Mo3RuCN (Imm2), +0.5% uniaxial strain along [100] | r²SCAN | energy relative to the unstrained cell: 0.405 meV/atom | uniaxial stress, positive in tension: 2.338 GPa
cubic KYbBr₃ (Pm3̄m, No. 221), under biaxial strain of +0.75% in the (111) plane | MACE-MPA-0 (machine-learned potential) | energy relative to the unstrained cell: 0.421 meV/atom | mean in-plane stress, positive in tension: 0.242 GPa
orthorhombic NiGe (Pnma), +2.25% shear strain between [010] and [100] | PET-OMAD-S (machine-learned potential) | energy relative to the unstrained cell: 2.256 meV/atom | shear stress: 2.468 GPa
sinoite (disilicon dinitride oxide), shear strain of +3.6% between the [100] and [001] directions | MACE-MPA-0 (machine-learned potential) | energy relative to the unstrained cell: 3.012 meV/atom | shear stress: 2.187 GPa
rocksalt yttrium(III) nitride (Fm3̄m, No. 225), under biaxial strain of -0.5% in the (111) plane | revTPSS | energy relative to the unstrained cell: 0.968 meV/atom | mean in-plane stress, positive in tension: -1.887 GPa
tetragonal Ca₂Cu₂ZnO₂S₂ (I4/mmm, No. 139), under biaxial strain of -1.5% in the (100) plane | SevenNet-l3i5+D3(BJ) (machine-learned potential) | energy relative to the unstrained cell: 3.632 meV/atom | mean in-plane stress, positive in tension: -2.840 GPa
cinnabar cadmium(II) telluride, shear strain of +4.5% between the [112̄0] and [11̄00] directions | r²SCAN | energy relative to the unstrained cell: 3.632 meV/atom | shear stress: 0.818 GPa
orthorhombic Cu₂HgGeSe₂Te₂ (Amm2, No. 38), +1.2% uniaxial deformation along [100] | PET-OMAD-S+D3(BJ) (machine-learned potential) | energy relative to the unstrained cell: 0.546 meV/atom | uniaxial stress, positive in tension: 0.635 GPa
cyclododecasulfur (elemental sulfur), under biaxial strain of -3% in the (001) plane | r²SCAN+D3(BJ) | energy relative to the unstrained cell: 4.708 meV/atom | mean in-plane stress, positive in tension: -0.944 GPa
stannite copper cadmium germanium selenide (I4̄2m, No. 121), -1.2% uniaxial deformation along [110] | MACE-MPA-0 (machine-learned potential) | energy relative to the unstrained cell: 0.657 meV/atom | uniaxial stress, positive in tension: -0.730 GPa
Ge6Se5Te (C2/m), +0.5% uniaxial strain along [010] | MACE-MPA-0 (machine-learned potential) | energy relative to the unstrained cell: 0.097 meV/atom | uniaxial stress, positive in tension: 0.260 GPa
PbCdSTe (R3m), -3% biaxial strain in the (0001) plane | MACE-MPA-0 (machine-learned potential) | energy relative to the unstrained cell: 10.28 meV/atom | mean in-plane stress, positive in tension: -1.969 GPa
Ba2CuO3 (Immm), -1.2% uniaxial strain along [010] | PET-OMAD-S (machine-learned potential) | energy relative to the unstrained cell: 0.992 meV/atom | uniaxial stress, positive in tension: -1.508 GPa
Ga4AlBAs6 (P3m1), +2% biaxial strain in the (11-20) plane, other dimensions held | r²SCAN | energy relative to the unstrained cell: 9.954 meV/atom | mean in-plane stress, positive in tension: 3.570 GPa
monoclinic WTiSn₂Se₈ (C2/m, No. 12), +1% biaxial strain parallel to (001), zero out-of-plane strain | r²SCAN | energy relative to the unstrained cell: 1.060 meV/atom | mean in-plane stress, positive in tension: 0.708 GPa
orthorhombic HfZr₂PtAu₂Al₃ (Amm2, No. 38), under biaxial strain of -3% in the (001) plane | SevenNet-0 (machine-learned potential) | energy relative to the unstrained cell: 8.738 meV/atom | mean in-plane stress, positive in tension: -2.332 GPa
Pb6SSe4Te (P3m1), +1.2% biaxial strain in the (0001) plane | SevenNet-0 (machine-learned potential) | energy relative to the unstrained cell: 1.271 meV/atom | mean in-plane stress, positive in tension: 0.547 GPa
orthorhombic MgTi₂O₄ (Cmcm, No. 63), under biaxial strain of -3% in the (001) plane | PET-OMAD-S (machine-learned potential) | energy relative to the unstrained cell: 21.47 meV/atom | mean in-plane stress, positive in tension: -12.41 GPa
orthorhombic Mn₃Co₂Ni₇ (Pmmm, No. 47), -1.5% uniaxial deformation along [100] | PET-OMat-S (machine-learned potential) | energy relative to the unstrained cell: 0.886 meV/atom | uniaxial stress, positive in tension: -1.646 GPa
trigonal RbLiGeF₆ (P312, No. 149), under biaxial strain of +1% in the (112̄0) plane | SevenNet-l3i5 (machine-learned potential) | energy relative to the unstrained cell: 0.476 meV/atom | mean in-plane stress, positive in tension: 0.468 GPa
orthorhombic OsRhPtNi (Pmmm, No. 47), under biaxial strain of +2.4% in the (010) plane | MACE-MPA-0 (machine-learned potential) | energy relative to the unstrained cell: 17.54 meV/atom | mean in-plane stress, positive in tension: 7.940 GPa
layered perovskite Ca₃Ti₂O₇, under biaxial strain of +0.75% in the (001) plane | r²SCAN | energy relative to the unstrained cell: 1.064 meV/atom | mean in-plane stress, positive in tension: 2.054 GPa
SC16 gallium monoarsenide (Pa3̄, No. 205), -4.5% uniaxial deformation along [111] | CAM-B3LYP | energy relative to the unstrained cell: 20.81 meV/atom | uniaxial stress, positive in tension: -6.952 GPa
monoclinic IrSbP (P2₁/c, No. 14), under biaxial strain of +1.6% in the (001) plane | r²SCAN | energy relative to the unstrained cell: 11.07 meV/atom | mean in-plane stress, positive in tension: 5.777 GPa